With PBE+D3(BJ), we obtain for hexagonal BiI [P63/mmc] a formation energy of 0.26 eV/atom. As measured, BiI (C2/m) has a formation enthalpy of -13.33 kcal/mol (298 K).
Calculations on MnNiSb2S6 [C2] with rev-vdW-DF2 yield a net magnetic moment of 0.25 μB/atom.
Calculations on orthorhombic MnFeNi2 [Imm2] (-0.5% biaxial strain parallel to (100)) with PBEsol yield a lattice constant a of 3.502 Å, a lattice constant b of 3.470 Å, a lattice constant c of 6.960 Å, a density of 8.958 g/cm³, a mean distance to the nearest neighbour of 2.444 Å and a shortest distance from Mn to its first shell of neighbours of 2.445 Å.
With LDA, we obtain for tetragonal perovskite RbTaO3 [P4mm] (remark: doubtful) a hole mass (harmonic mean over directions) of 1.395 m_e.